DFT results

Within DD-PBE0 on HSE06 geometries, a S atom occupying an O lattice site in monoclinic O2Zr (P21/c, no. 14) (charge -1, spin 1/2, on the O site with 3 Zr at a mean 2.09 Å, about C1 symmetry, nucleus: Zr with 6 O at 2.15 to 2.29 Å and 1 S at 2.42 Å, with the most spin) (remark: hardly checked against measurements for such a metal; much of the isotropic part may be the PAW potential's error; the isotropic part is numerically unsure by about 3 MHz; the orbital term is left out, and may be large; the isotropic part lacks core polarization) is found to have an isotropic ⁹¹Zr hyperfine coupling a of 60.8 MHz.